Simulation summary

PBE+D3(BJ) predicts that Ga₃Se₂S (space group Cm) has a calculated largest eigenvalue gap in the neighborhood of the Fermi level of 1.004 eV and a calculated HOMO-LUMO gap of 1.004 eV.